DFT results

| Formula | Symmetry | System | Functional | Bond length H-Pt (at the defect, 64-site cell, one k-point) [Å] |
|---|---|---|---|---|
| diamond cubic Si | Fd-3m | Pt on Si's site next to interstitial H, charge 0, Cs symmetry | PBEsol at r²SCAN's lattice | 1.637 |